formula; space group; system; functional; remark; result
CuAsO2; -; neutral O vacancy in a sheet, 32-atom cell, from the pure elements; TM; doubtful: it includes the strain energy of another functional's geometry; ΔE_f 3.38 eV
In2Ga2S3Se; Cm; atomically thin sheet, 1 ML; SevenNet-0+D3(BJ) (machine-learned potential); -; heat of formation -0.57 eV/atom
TaSe4; P4/mcc; -; GAM; doubtful: it includes the strain energy of another functional's geometry; heat of formation -0.12 eV/atom
ZrGa2; Cmmm; (010) facet, film 12.8 angstroms in thickness; AM05; -; work function 3.61 eV
fluorite NpO2; -; lanthanum substitutional on neptunium, 1 out of 8; DFT-PBEsol; doubtful; M_tot per cell 20 μB
Zn3Ga2Si3N8; Cmm2; neutral nitrogen vacancy (next to 1 Ga and 3 Si), 32-atom supercell; DFT-PBEsol; doubtful; "M_tot per cell 0.333 μB; maximum local spin moment 0.027 μB"
CaTi2O4; Cmcm; -; DFT-HSE06; -; DOS near E_F (about ±0.4 eV) 0.252 states/eV per atom
HfPt7; C2/m; neutral N interstitial, 32-atom cell; HSE03; -; DOS near E_F (about ±0.4 eV) 0.685 states/eV per atom
Sc6Sn2O; -; (0001) thin film, film thickness ~10 Å, plane indexed on the ordered lattice, Ga replacing the outermost Sc atoms; DFT-r2SCAN; -; work function 3.89 eV
MoAl4; I4/m; (100) facet, film 13.1 angstroms in thickness; HISS; -; computed bandgap 0.00 eV
Ta8V3Mo; I4mm; -; MACE-MPA-0 (machine-learned potential); -; heat of formation -0.02 eV/atom
TlBr2I; C2/m; -; DD-r²SCANH; -; "computed maximum gap around the Fermi energy 2.854 eV; computed ε(lowest unoccupied) − ε(highest occupied) 2.854 eV"
InGaAl4Sb6; Cm; -; r²SCAN+D3(BJ); -; computed bandgap 0.92 eV
famatinite-type Cu3AsSe4; -; sulfur substitutional on selenium, 1 out of 16; BEEF-vdW; doubtful: it includes the strain energy of another functional's geometry; energy of substitution -0.17 eV
Nb5Se4; I4/m; Al substituting for Nb (7-fold site), 1 in 15; DFT-r2SCAN; -; DOS near E_F (about ±0.4 eV) 0.488 states/eV per atom
Mg6S5Se; C2/m; -; SevenNet-0+D3(BJ) (machine-learned potential); -; incompressibility 75 GPa